{"compound": "amorphous indium gallium oxide with an atomic In:Ga ratio of 1:2", "system": "Ga atom (bonded to 5 O at 1.89 to 2.02 Å), no defects, quench #1", "method": "LAK on r2SCAN geometries", "remark": "such values missed their lab check; a learned potential made the glass", "nuclear quadrupole coupling constant C_Q of ⁷¹Ga [MHz]": 17.1}
{"compound": "gas-phase reaction TiCl3(NHEt) → TiHCl3 + HN=CHMe", "method": "PBE0-D3(BJ)", "remark": "not checked against measurements; the saddle lies below the separated products", "one-step enthalpic barrier at 298 K [kJ mol⁻¹]": 187.1, "molar entropy of activation for one step at 298 K and 1 bar [J/(mol K)]": -14}
{"compound": "bare Si0.5Ge0.5(100), with buckled dimers (p(2×2))", "system": "reaction PCl3 → PCl2* + Cl*, 1.22 nm² cell, gas at 10 Pa", "method": "transition-state theory on r2SCAN+rVV10", "remark": "this method missed its lab check on sticking probabilities; an upper limit; no saddle was found; one random arrangement of the alloy", "log10 of the reaction probability per impingement at T = 250 °C": 0.0}
{"compound": "gaseous [CuH]2", "system": "name: copper monohydride dimer", "method": "B2GP-PLYP-D3(BJ)//ωB97X-D3(BJ)", "remark": "not checked against measurements; the double hybrid and the other functionals disagree", "ionization energy without geometry relaxation [eV]": 9.23}